Ca2ZrMoO6 (P2_1/c); HSE06; electronic contribution to the dielectric constant: 4.75; index of refraction: 2.18; optical birefringence: 0.052; normal-incidence reflectivity from ε_∞: 0.138; electronic polarizability volume: 16.5 Å³ per formula unit
PrHo3S6 (P2_1/m); HSE06; electronic contribution to the dielectric constant: 6.04; index of refraction: 2.46; optical birefringence: 0.038; normal-incidence reflectivity from ε_∞: 0.178; electronic polarizability volume: 35.2 Å³ per formula unit
Ag2IF·H2O (P2_1); HSE06; electronic contribution to the dielectric constant: 4.21; index of refraction: 2.05; optical birefringence: 0.345; normal-incidence reflectivity from ε_∞: 0.119; electronic polarizability volume: 13.5 Å³ per formula unit
Ba5B4O10F2 (C2/c); HSE06; electronic contribution to the dielectric constant: 2.83; index of refraction: 1.68; optical birefringence: 0.023; normal-incidence reflectivity from ε_∞: 0.065; electronic polarizability volume: 28.6 Å³ per formula unit